Simulation summary

Calculations on a neutral silicon monovacancy (site 3 of 3) in ordered Si0.5Sn0.5 (P2/m) (24-atom cell, Sn-rich) with r²SCAN yield a formation energy E_f of 0.7 eV.
Calculations on neutral interstitial oxygen in LiVO2 (I41/amd) (32-atom cell, from the pure elements) with r2SCAN+D3(BJ) (remark: doubtful: it includes the strain energy of another functional's geometry) yield a formation energy E_f of 1.3 eV.